Simulation summary

Co at the (10-12)[1-210] symmetric tilt grain boundary in hcp Ru, one solute atom per 0.69 nm² by RPBE (remark: the same calculation in r2SCAN missed its lab check) -> segregation energy from a substitutional site in bulk Ru (negative if bound) (most stable site) -0.46 eV